Within r²SCAN+D3(BJ), ordered ZrTe2.5S0.5 in Pm, no. 6 is found to have a crystallographic density Dx of 6.258 g cm⁻³, an average nearest-neighbor distance of 2.758 angstrom, a lattice constant a of 5.804 angstrom, a b-axis length of 3.895 angstrom, a cell length c of 10.10 angstrom and a conventional-cell β of 97.84 degrees.